Calculated properties

1. NiPtIr2La6 (R3, no. 146), Pd substituting for Pt (Pd_Pt), substituted fraction x = 1/4: rev-vdW-DF2 (remark: doubtful: it includes the strain energy of another functional's geometry) substitution energy E_sub 0.7 eV
2. TiNb2Mo (F-43m): LDA calculated energy band gap 0.0 eV
3. Fe3Mo4 (Cmmm, no. 65), neutral Mo-site vacancy (V_Mo) (15-fold site), 42-atom simulation cell, Fe-rich chemical potentials: HSE06 (remark: doubtful: it includes the strain energy of another functional's geometry) defect formation energy 3.2 eV
4. ZnPd6Cr (Pmmm, no. 47), Au substituting for Pd (Au_Pd) (next to 2 Cr, 8 Pd and 2 Zn), substituted fraction x = 1/24: MACE-MPA-0 (machine-learned potential) substitution energy E_sub 0.0 eV
5. RhPoBr (C2/m, no. 12), two-dimensional (2D) nanosheet, number of layers: 3: rVV10 E_vac − E_CBM 4.4 eV
6. Sc2Zn3Si (Fmmm), neutral Sc vacancy (next to 2 Sc, 4 Si and 8 Zn), 36-atom cell: r2SCAN+D3(BJ)-ATM DOS within ~0.4 eV of E_F 0.483 states/eV per atom
7. CsO3 (P2_1/c, no. 14): MACE-MPA-0 (machine-learned potential) mean atomic volume 23 A^3/atom
8. (10-10) Zn3Co2Hf3 surface (P-62m, no. 189), film thickness 5.8 Å: r²SCAN surface energy γ 2.3 J/m2